DFT results

gaseous IrCl4, name: iridium tetrachloride; r2SCAN-D4//ωB97X-D3(BJ); electronic energy difference E(doublet) − E(quartet) 0.40 eV
Hf in place of one Si atom in the top plane of the Si-terminated NiSi2(111) surface; rev-vdW-DF2; Δz of Hf from the topmost clean-surface atoms (positive outward) 0.40 angstrom; off-centre displacement of the hafnium atom 0.40 angstrom; nearest-neighbor Hf–Ni distance 2.49 angstrom; nearest-neighbor Hf–Si distance 2.86 angstrom; q_Bader(Hf) 1.28 e; maximum displacement of the host atoms 0.06 angstrom
(0001)-oriented wurtzite AlN between shorted (110)-oriented rhodium electrodes, 8-cation-layer film, fcc Rh electrodes strained to the film's lattice, monodomain, sharp interfaces; LDA on r2SCAN+rVV10 geometries (remark: not checked against measurements); E_⊥ in the film (normal to the film plane, negative if opposing P) -5.5 MV/cm
surface reaction CH3CO_ads → CH3_ads + CO_ads over Ru(10-15); RPBE//rev-vdW-DF2; activation barrier relative to the adsorbed reactant 0.56 eV